First-principles data

CaSrNI [R3m]; PET-MAD-S 1.6 (machine-learned potential); lowest optical phonon at the zone centre (negative if imaginary) 71.76 cm⁻¹; mean lattice thermal conductivity at 300 K 2.907 W/(m K); lattice thermal conductivity across the c axis at 300 K 3.270 W/(m K); lattice thermal conductivity along the c axis at 300 K 2.180 W/(m K); mean lattice thermal conductivity at 300 K with a single isotope of each element 2.911 W/(m K)
Cu2MgGeSe4 [I-42m], +3% [001] uniaxial strain, lateral dimensions fixed; DFT-PBEsol; lowest optical phonon at the zone centre (negative if imaginary) 58.60 cm⁻¹